diamond cubic silicon, aluminum–indium defect pair (Al$_{\mathrm{Si}}$–In$_{\mathrm{Si}}$), charge -1, spin 1/2, about C3v symmetry, nucleus: Si with 4 Si at 2.35 to 2.36 Å, 7.92 Å from the atom with the most spin, mean of 3 alike | PBEsol on HSE06 geometries (remark: the isotropic part lacks core polarization) | Fermi-contact hyperfine coupling a for silicon-29 -11.5 MHz | anisotropic ²⁹Si hyperfine constant b (A∥ = a + 2b) -1.66 MHz
hexagonal LaPd$_2$In in P6$_3$/mmc, hexagonal, r2SCAN structure | r²SCAN + Boltzmann transport with a constant mean free path (remark: this method missed its lab check) | ordinary low-field Hall coefficient R$_H$ for B ∥ a at 295 K (negative for electrons) -2.89 ×10⁻¹⁰ m³/C | ordinary Hall coefficient R$_0$ in the low-field limit (T = 295 K, H ∥ c, negative for electrons) -2.00 ×10⁻¹⁰ m³/C | orientationally averaged weak-field ordinary Hall coefficient at 295 K -2.59 ×10⁻¹⁰ m³/C
MoO$_2$Br$_2$* + Zn* → MoO$_2$Br* + ZnBr* over Mo(110) at an Zn precoverage of 14.3 per nm², 1.12 nm² cell | harmonic transition-state theory on rev-vdW-DF2 (remark: this method missed its lab check on clean surfaces' barriers; the barrier may be too low, as DFT didn't follow the whole path; DFT didn't follow the whole path; may be too fast, as any rise to the separated fragments isn't counted) | log10 of the forward rate constant in s⁻¹ at 200 °C, per site at unit coverages 8.9 | log10 of the forward rate constant in s⁻¹ at 300 °C, per site at unit coverages 9.6 | log10 of the forward rate constant in s⁻¹ at 400 °C, per site at unit coverages 10.1
Rh(211): cyclo[C(C)CHCHCHCH]* → cyclo[C(C)CCHCHCH]* + H* | harmonic transition-state theory on r²SCAN+rVV10//rev-vdW-DF2 (remark: the same calculation in rev-vdW-DF2 missed its lab check on barriers; the slab's lower magnetic state isn't used) | log10 of the rate constant of the forward reaction in s⁻¹ at 200 °C 6.4 | log10 of the rate constant of the forward reaction in s⁻¹ at 300 °C 7.6 | log10 of the rate constant of the forward reaction in s⁻¹ at 400 °C 8.4 | log10 k$_b$ (s⁻¹ per site, unit coverages) at 300 °C 6.9
free-standing (110) slab of tetragonal (P42/nmc) HfO$_2$ with 6 cation layers, indexed on a 3.6 × 3.6 × 5.2 Å cell, with 1 HCl taken up on each face per 26 Å² cell | r²SCAN+rVV10 (remark: not checked against measurements; the film left that phase as it relaxed, and what it became depends on the search; sensitive to the arrangement of H; the k-mesh can miss a band edge) | ionisation potential averaged over the two faces 7.71 eV | mean electron affinity of the two faces 3.57 eV | calculated energy gap (counting any surface states) 4.13 eV
reaction TiHCpCl2* → TiCpCl2* + H* on Al-terminated Al3Ti(110) | harmonic transition-state theory on optB88-vdW//rev-vdW-DF2 (remark: the same calculation in rev-vdW-DF2 missed its lab check on barriers) | log10 of the rate constant of the forward reaction in s⁻¹ at 200 °C 7.8 | log10 of the rate constant of the forward reaction in s⁻¹ at 300 °C 8.8 | log10 of the rate constant of the forward reaction in s⁻¹ at 400 °C 9.4 | log10 k$_b$ (s⁻¹ per site, unit coverages) at 300 °C 9.8
gas-phase electron-impact dissociative ionization e + RuCl2(CO) → RuCl(CO)⁺ + Cl + 2e | B2GP-PLYP-D3(BJ)//ωB97X-D3(BJ) (remark: not checked against measurements) | thermodynamic energy threshold E$_{thr}$ at 0 K 11.95 eV
pair of neutral Kr and Ag atoms in vacuum, lowest electronic state found, classical scattering by the repulsive part of the potential, Kr striking Ag at rest, by laboratory energy | scalar-relativistic r²SCAN (remark: not checked against measurements) | −(1/N)(dE/dx)_n at E = 178 eV 415 eV Å² | −(1/N)(dE/dx)_n at E = 533 eV 798 eV Å² | −(1/N)(dE/dx)_n at E = 1777 eV 1500 eV Å² | −(1/N)(dE/dx)_n at E = 5331 eV 2340 eV Å²
gas-phase dissociative ionization e⁻ + Rh(hfac)(cod) → Rh(cod) + hfac⁺ (rearranged) + 2 e⁻, cod: 1,5-cyclooctadiene, hfac: hexafluoroacetylacetonato | ωB97M-V//ωB97X-D3(BJ) (remark: not checked against measurements) | thermodynamic energy threshold E$_{thr}$ at 0 K 14.68 eV
H:Si$_{0.5}$Ge$_{0.5}$(100)-(2×1) with both atoms of every dimer singly H-terminated, C atom (bonded to 2 N, and to Si of the surface) of intact adsorbed 1,3-dimethylimidazol-2-ylidene, coverage 0.82 per nm² | r²SCAN ΔSCF on r²SCAN+rVV10 geometries (remark: not checked against measurements; one random arrangement of the alloy; at best metastable, as a reacted form is lower; a bond of the surface opens; less sure, as electrons probably drifted into a level that the hole pulls down) | core-level C 1s binding-energy shift (relative to C bonded to 2 N in gaseous IMe) 1.75 eV | final-state (screening) part of the C 1s shift (relative to C bonded to 2 N in gaseous IMe) -2.04 eV
monoclinic iridium(III) bromide in C2/m, monoclinic | optB88-vdW//rev-vdW-DF2 (remark: not checked against measurements; has imaginary modes) | harmonic formation enthalpy at 298 K relative to solid Ir and gaseous Br$_2$ at 1 bar -0.559 eV per atom
CH$_4$ on the Si-terminated C49-TiSi$_2$(021) surface (a < c < b) | detailed balance with unit sticking on rev-vdW-DF2 (remark: this method missed its lab check on binding energies) | log10(k$_{des}$/s⁻¹) at 200 °C 11.5 | log10(k$_{des}$/s⁻¹) at 300 °C 11.6 | log10(k$_{des}$/s⁻¹) at 400 °C 11.6
2H-MoS2 in P63/mmc, Ce on Mo's site | r²SCAN+rVV10 with HSE06 band edges (remark: not converged with the cell's size; less sure for a partly filled d or f shell; a lower state may be missing; not checked against measurements) | transition level ε(0/1-) measured from the VBM 0.36 eV | transition level ε(0/1-) measured down from the CBM 1.12 eV
a-In–Ga–Zn–O with cation ratio In:Ga:Zn = 4:2:3, In atom (bonded to 5 O at 2.02 to 2.23 Å), defect-free, quenched sample 5 | LAK on r²SCAN geometries (remark: such values missed their lab check, which had only other elements; a learned potential made the glass) | C_Q(¹¹⁵In) -236 MHz
Si-doped Pca21 HfO$_2$, 6.25% of cation sites, with (010)-layered dopants occupying adjacent cation planes in sequence, stress-free, Hf30Si2O64 cell, single domain, axis 1 the long one and 3 along the polarization as counted from fluorite | DFT-LDA (remark: not checked against measurements; linear only in small strains) | effective thin-film piezoelectric constant d33,f, clamped in plane, along c -4.93 pm/V
a-In–Ga–Zn–O with cation ratio In:Ga:Zn = 5:1:6, Zn atom (bonded to 4 O and 1 H; to 4 O without the defect; 1.77 Å from the defect) at interstitial H (charge -1; as H on metal; nearest metals Zn at 1.7 Å, Zn at 1.7 Å, Zn at 1.8 Å, In at 2.9 Å and Zn at 3.3 Å) | r2SCAN meta-GGA (remark: such values missed their lab check; a learned potential made the glass; usually not the lowest form at this charge; includes a lasting rearrangement of the glass) | C_Q(⁶⁷Zn) 28.6 MHz | electric field gradient asymmetry parameter 0.61
3C-SiC (F-43m) with Sn on 3.7% of the Si sites (1.8×10²¹ cm⁻³), periodic array of neutral dopants, at the undoped r2SCAN lattice, no spin-orbit coupling | LAK on r²SCAN geometries (remark: not checked against measurements) | VBM shift upon doping, with host-core alignment 0.074 eV | unfolded spectral weight of the valence band maximum 86 % | Sn contribution to the valence band maximum 6.3 % | doping-induced conduction band edge shift (aligned at the host cores) 0.003 eV | band-unfolding weight of the CBM state 98 % | Sn-projected weight of the conduction-band edge 4.9 %
Sn (single atom) / free-standing pristine 1L GaSe, at the transition state for passing through | r²SCAN+rVV10 | distance from the sheet's mid-plane 0.00 Å | net atomic charge of Sn from Bader analysis 0.41 e | Hirshfeld moment on Sn 0.00 μB | total magnetization 0 μB | shortest Sn–Se distance d$_{min}$ 2.68 Å | shortest Sn–Ga distance d$_{min}$ 2.75 Å
fluorinated rutile GeO2(110), with 5.6 terminal F and 5.6 bridging F per nm², etch step *GeF2 + HCl(g) → *GeF2-Cl + H (on 1 O) (HCl splitting its H-Cl bond), at a site with one Ge that starts bonded to O at 1.84, O at 1.84, O at 1.86, O at 1.86, F at 1.92 and F at 1.92 Å, 1.07 nm² cell | RPBE//r²SCAN+rVV10 (remark: not checked against measurements; sensitive to the slab's thickness) | activation barrier relative to the adsorbed reactants 2.92 eV | transition-state energy minus the sum of the isolated reactant energies 2.94 eV
V_Ga + 2H complex near the amorphous SiO$_2$/amorphous InGaZnO$_4$ interface, 2.6 Å into the amorphous InGaZnO4 from interface 1 | r2SCAN meta-GGA (remark: one site in one model; this method missed its lab check) | d(O-H), q = +1 0.974 Å | harmonic O-H stretch wavenumber, charge state +1 3592 cm^-1 | anharmonic O-H stretch wavenumber, charge state +1 3382 cm^-1 | harmonic O–deuterium stretch wavenumber, q = +1 2615 cm^-1 | anharmonically corrected O-D stretch wavenumber for charge state +1 2504 cm^-1
gaseous Sc(SiMe3)Cl2, name: dichloro(trimethylsilyl)scandium | binary-encounter-Bethe (BEB) theory on Hartree-Fock orbitals with an ωB97M-V threshold (remark: not checked against measurements; Hartree-Fock's electronic state may differ from DFT's) | k$_{iz}$ (Maxwellian, T$_e$ = 2 eV) 6.7e-16 m³/s | k$_{iz}$ (Maxwellian, T$_e$ = 3 eV) 4.9e-15 m³/s | k$_{iz}$ (Maxwellian, T$_e$ = 5 eV) 3.1e-14 m³/s | k$_{iz}$ (Maxwellian, T$_e$ = 10 eV) 1.6e-13 m³/s
gas-phase reaction WCl5 + SiH(OSiH3)3 → WHCl4 + SiCl(OSiH3)3, second reactant: a molecular model of a hydride; surface modeled: silica | CCSD(T)//ωB97X-D3(BJ) (remark: not checked against measurements; strong spin-orbit coupling is left out) | ΔH$_{rxn}$ at 298 K -20.8 kJ mol⁻¹
interstitial H in amorphous InGaZnO4 of low density (5.24 g/cm³), 168-atom sample no. 6 | HISS + transition-state theory with r²SCAN prefactors (remark: a learned potential made the glass; the activation energy is too high, to judge by measurements) | activation energy for defect diffusion (charge +1, 100–400 °C) 1.48 eV | base-10 logarithm of the diffusivity prefactor D$_0$ in cm²/s in the +1 charge state, 100–400 °C -1.7
the second intermediate in the aqueous cleavage of the Si-O bond of SiF3-OPO(OH)2 (a cluster model of phosphosilicate glass) by F⁻, 3 further explicit waters, etchant at 1 mol/L, associative path; at this point: adduct | B3LYP-D4/C-PCM | Si(central)–O(leaving) bond length 1.679 Å